Simulation summary

1. second intermediate in the aqueous cleavage of the Ge-Si bond of Ge(OH)3-SiH3 (a cluster model of SiGe) by F⁻, 3 further explicit waters, etchant at 1 mol/L, associative path; at this point: with the bond broken and a new group on the center: B3LYP-D4/C-PCM Ge–Si distance to the leaving group 4.224 Å, new Ge–F bond length 1.763 Å, angle between the newly formed bond and the leaving-group bond 151 °
2. second transition state in the aqueous oxidation of the Ge-Si bond of Ge(OH)3-SiH3 (a cluster model of SiGe) by peracetic acid, 3 further explicit waters, etchant at 1 mol/L, multistep oxidation; at this point: H transfer: B3LYP-D4/C-PCM Ge–Si distance to the leaving group 2.444 Å, imag. freq. (abs. value) 653 cm^-1
3. first transition state in the aqueous oxidation of the Ge-Si bond of GeH(GeH3)2-SiH3 (a cluster model of SiGe) by HO2⁻, 3 further explicit waters, etchant at 1 mol/L, multistep oxidation; at this point: Si-O forms: B3LYP-D4/C-PCM Ge–Si distance to the leaving group 2.390 Å, imag. freq. (abs. value) 73 cm^-1
4. the first intermediate in the aqueous oxidation of the Ge-Si bond of Ge(SiH3)(OH)2-SiH3 (a cluster model of SiGe) by H2O2 with F⁻, 3 further explicit waters, etchant at 1 mol/L, its parts already together, multistep oxidation; at this point: with the bond whole: B3LYP-D4/C-PCM Ge–Si distance to the leaving group 2.762 Å
5. Ge(OSiH₃)(SiH₃)₂-SiH₃(aq), starting species, no attack yet on the dash-marked bond: B3LYP-D4/C-PCM Ge–Si distance to the leaving group 2.404 Å
6. first reaction intermediate formed when HF breaks the Ge-Si bond of Ge(SiH₃)(OH)₂-SiH₃ (a model cluster for SiGe) in water, 3 further explicit waters, etchant at 1 mol/L, associative path; at this point: adduct: B3LYP-D4/C-PCM Ge–Si distance to the leaving group 2.392 Å, new Ge–F bond length 2.049 Å, angle between the newly formed bond and the leaving-group bond 85 °
7. Ge(GeH₃)(SiH₃)(OH)-SiH₃(aq), starting species, no attack yet on the dash-marked bond: B3LYP-D4/C-PCM Ge–Si distance to the leaving group 2.404 Å
8. third transition state in the aqueous cleavage of the Ge-Si bond of Ge(SiH3)(OH)2-SiH3 (a cluster model of SiGe) by water (helped by NH3), 3 further explicit waters, etchant at 1 mol/L, associative path; at this point: H transfer: B3LYP-D4/C-PCM Ge–Si distance to the leaving group 4.098 Å, imag. freq. (abs. value) 1106 cm^-1
9. intermediate in the aqueous oxidation of the Ge-Si bond of GeH2(OH)-SiH3 (a cluster model of SiGe) by peracetic acid, 3 further explicit waters, etchant at 1 mol/L, multistep oxidation; at this point: with the bond whole: B3LYP-D4/C-PCM Ge–Si distance to the leaving group 2.405 Å
10. fourth transition state in the aqueous cleavage of the Ge-Si bond of GeHF2-SiH3 (a cluster model of SiGe) by F⁻, 3 further explicit waters, etchant at 1 mol/L, associative path; at this point: 2 H transfers: B3LYP-D4/C-PCM Ge–Si distance to the leaving group 6.039 Å, imag. freq. (abs. value) 615 cm^-1
11. second transition state in the aqueous cleavage of the Ge-Si bond of Ge(OSiH3)2(SiH3)-SiH3 (a cluster model of SiGe under its native oxide) by F⁻, 3 further explicit waters, etchant at 1 mol/L, associative path; at this point: Ge-O forms and Ge-Si breaks: B3LYP-D4/C-PCM Ge–Si distance to the leaving group 3.324 Å, imag. freq. (abs. value) 73 cm^-1, r(Ge–O, forming) 2.998 Å, angle of the bond being formed to the leaving-group bond 103 °
12. the second transition state in the aqueous cleavage of the Ge-Si bond of GeH2(OH)-SiH3 (a cluster model of SiGe) by water, 3 further explicit waters, in pure water, direct path with no adduct; at this point: 2 H transfers: B3LYP-D4/C-PCM Ge–Si distance to the leaving group 4.269 Å, imag. freq. (abs. value) 819 cm^-1